Computed values

rupture of the Si–N linkage of Si(OH)F₂–NHSiH₃ (a molecular model of silicon nitride) by H₃PO₄ and H₃O⁺ acting together in water, 3 further explicit waters, etchant at 1 mol/L, its parts already together, associative path / PBE0-D3(BJ)/SMD//B3LYP-D4 (remark: this method missed its lab check; no saddle was found, so a constrained structure stands in for it) / G_rel of the 3rd TS (Si-N bond-breaking step, T = 25 °C, zero at isolated reactants): 20.7 kJ mol⁻¹
Si-N cleavage reaction in silicon nitride wet etching by aqueous OH⁻ (model cluster Si(OH)₃-NHSiH₃), 6 further explicit waters, etchant at 1 mol/L, associative path / ωB97M-V/SMD//B3LYP-D4 (remark: this method missed its lab check; in ωB97M-V/SMD it lies below a neighboring minimum, so is no barrier from that side) / G_rel of the 3rd TS (Si-N bond-breaking step, T = 25 °C, zero at isolated reactants): 9.9 kJ mol⁻¹
the aqueous cleavage of the Si-N bond of Si(NHSiH3)(NH2)2-NH2 (a cluster model of silicon nitride) by HF with H3PO4, 3 further explicit waters, etchant at 1 mol/L, its parts already together, associative path / ωB97M-V/C-PCM//B3LYP-D4 (remark: this method missed its lab check; in ωB97M-V/SMD it lies below a neighboring minimum, so is no barrier from that side) / ΔG‡ for H transfer via TS3 measured from the separated reactants at 25 °C: -73.8 kJ mol⁻¹
the aqueous cleavage of the Si-Si bond of Si(SiH3)F2-SiH3 (a cluster model of silicon) by F⁻, 1 further explicit water, etchant at 1 mol/L, associative path / PBE0-D3(BJ)/SMD//B3LYP-D4 (remark: this method missed its lab check; no saddle was found, so a constrained structure stands in for it; with so few waters the separated reactants lie too high, so the etchant seems too reactive) / Gibbs free energy change from the separate reactants to transition state 3 (forming the Si–O bond and transferring H) at 25 °C: 20.2 kJ mol⁻¹